Simulation summary

PBEsol+SOC run on ZrPo in P6_3/mmc (remark: doubtful) finished: mean carrier speed at the Fermi energy = 3.430 10⁵ m/s
rev-vdW-DF2 run on Sn4S4SeTe3 in P3m1, (0001) biaxial strain, ε = +1% finished: average volume per atom = 27.0 Å³ per atom
hybrid DFT (HSE06) run on LiAlSnSe4 in I-4 finished: optical absorption threshold at 10 per micron = 3.213 eV, power reflection coefficient at 589 nm = 18.39 %, RI at 589 nm = 2.501, imaginary refractive index (589 nm) = 0.000, RI at 193 nm = 2.456, imaginary refractive index (193 nm) = 1.844
GFN1-xTB (tight binding) run on AlB4N5 in I-4 finished: average volume per atom = 6.9 Å³ per atom
BEEF-vdW run on Au2In2Sb in P3m1 finished: density of states N(E) averaged over approximately EF ± 0.2 eV = 0.442 states/eV per atom
DFT (r2SCAN) run on Ba3Al2In4 in C2/m (remark: without LO-TO splitting) finished: highest optical phonon frequency at Γ = 241 cm^-1
DFT (r2SCAN) run on WC2 in R-3m finished: Debye temperature ΘD from the average sound velocity = 509.1 K
PET-OMat-S+D3(BJ) (machine-learned potential) run on GeGaPSe in P3m1 (remark: without LO-TO splitting) finished: highest optical phonon frequency at Γ = 360 cm^-1
AM05 run on In6AlN5Sb2 in R3m finished: density of states N(E) averaged over approximately EF ± 0.4 eV = 0.197 states/eV per atom
DFT (LDA) run on Fe2CoNi5 in Pmmm finished: total magnetic moment per atom = 1.26 μB per atom
DFT (r2SCAN) run on Ti4FeCu3 in P4/mmm (remark: doubtful) finished: bulk elastic modulus = 138 GPa
DFT (LDA) run on HfTiNi in Pnma finished: average volume per atom = 15.5 Å³ per atom